Simulation summary

* TiWO5 (Pmn21): RPBE enthalpy of formation -2.37 eV/atom
* KCuVN2 (P-4m2): SevenNet-0 (machine-learned potential) enthalpy of formation -0.27 eV/atom
* Sr2MgB2O6 (C2/m): GGA-PBE (remark: doubtful: it includes the strain energy of another functional's geometry) enthalpy of formation -2.81 eV/atom
* Sc2Ge2S5 (P-3m1): LDA enthalpy of formation -1.30 eV/atom
* BaCd2S3 (Cmmm): PBE+D3 enthalpy of formation -1.00 eV/atom
* Ag2PdSiO4 (I-4m2): AM05 enthalpy of formation -0.70 eV/atom
* ZrAlN2 (P-3m1): GGA-PBE enthalpy of formation -1.12 eV/atom
* Ba2RuTaO6 (Fm-3m): r²SCAN+rVV10 (remark: doubtful: it includes the strain energy of another functional's geometry) enthalpy of formation -2.85 eV/atom
* ordered W0.25Mo0.75S2 (Pmm2): LDA (remark: doubtful: it includes the strain energy of another functional's geometry) enthalpy of formation -1.09 eV/atom
* TlGaAs2 (P4/mmm): GGA-PBE enthalpy of formation 0.09 eV/atom
* Pt2SeTe3 (Pm): PW91 enthalpy of formation -0.27 eV/atom
* Ga2AlAs3 (P3m1): GGA-PBE enthalpy of formation -0.39 eV/atom
* NiMnSb (I-4m2): SevenNet-l3i5 (machine-learned potential) (remark: not the ground state) enthalpy of formation -0.24 eV/atom
* AlBN2 (P-3m1): rVV10 enthalpy of formation -0.52 eV/atom
* WNbCN (R3m): r²SCAN (remark: doubtful: it includes the strain energy of another functional's geometry) enthalpy of formation -0.44 eV/atom
* Cs2AgPBr6 (P4/mmm): GGA-PBEsol enthalpy of formation -1.06 eV/atom